| compound | space group | system | functional | remark | result |
|---|---|---|---|---|---|
| AsHf | #63 | (110) slab, t_film = 10.0 Å | r2SCAN | - | workfunction 4.44 eV |
| Bi₂K₂Sc₂Se | #139 | neutral selenium vacancy (V_{Se}), supercell size: 35 atoms | HSE06 | - | electronic density of states near the Fermi level (within about 0.4 eV) 0.200 states/eV per atom |
| YHf5N6 | C2/m | (010) surface, 9.6 Å film | r2SCAN+SOC | - | workfunction 3.37 eV |
| Sr3PbBa2B2N6 | I4mm | - | r2SCAN | - | median optical excitation energy 5.001 eV; enthalpy of mixing ΔH_mix from the P4/mmm end members Sr₂BaBN₃ and Pb₂BaBN₃ -37.29 meV/atom |
| B₄C₂Ce₂CoIr₃ | #21 | - | PBEsol | - | electronic density of states near the Fermi level (within about 0.4 eV) 1.077 states/eV per atom; enthalpy of mixing ΔH_mix from the I4/mmm end members CeIr₂B₂C and CeCo₂B₂C 0.747 meV/atom |
| IrPZr | #189 | (101̄0) slab, t_film = 22.1 Å | HSE06 | - | electronic density of states near the Fermi level (within about 0.2 eV) 0.359 states/eV per atom |
| Co₅Mn₂Ni | #65 | substitutional zinc on the manganese site (Zn_{Mn}), 1 out of 8 | MS1 | - | electronic density of states near the Fermi level (within about 0.4 eV) 0.843 states/eV per atom; spin polarization near EF -11.55 %; net spin magnetisation per cell 57.26 μ_B; maximum atom-resolved spin moment 3.209 μ_B |
| TiWCo2Si4 | P2/m | - | r2SCAN | - | mean atomic volume 13.0 Å³/atom |
| Br₆MnNa₂Pb | #146 | neutral sodium vacancy (V_{Na}) (site 2 of 2), relative to the pure elements, supercell of 30 atoms | r2SCAN+rVV10 | doubtful: it includes the strain energy of another functional's geometry | formation enthalpy 3.97 eV |
| TiTa2Ge2 | P4/mbm | (100) surface, 6.7 Å film | PBEsol+DMFT | - | calculated energy band gap 0.00 eV |
| Ca4FeO5 | I4/m | (100) surface, 11.0 Å film | r2SCAN | doubtful: the reference from which the result counts may be unsound | surface energy 0.90 J m-2 |
| Pt3TeS2Se3 | P3m1 | neutral Se interstitial, 36-atom cell, from the pure elements | rVV10 | - | formation enthalpy 2.43 eV |
| Y3Ag2Al | P-3m1 | neutral Al-on-Y antisite (next to 5 Ag, 3 Al and 6 Y), 36-atom cell | HSE06 | - | electronic density of states near the Fermi level (within about 0.4 eV) 0.542 states/eV per atom |
| Ag₂InMg₂ | #127 | (100) slab, t_film = 11.3 Å | HSE06 | - | calculated energy band gap 0.00 eV |
| L21 AlNi₂Ta | - | (110) slab, t_film = 6.3 Å | HSEsol+SOC | doubtful: it includes the strain energy of another functional's geometry | surface energy 2.44 J m-2 |
| CuO₄S | - | neutral oxygen vacancy (V_{O}) (2-fold site) in a sheet, supercell size: 24 atoms | TM | doubtful | conduction band minimum below the vacuum level 6.58 eV |